Simulation summary

## TaNi2Se3 (space group No. 11)
r2SCAN+rVV10 results
mean Bader charge on nickel atoms: 0.09 e
mean Bader charge on tantalum atoms: 1.64 e
mean Bader charge on selenium atoms: -0.61 e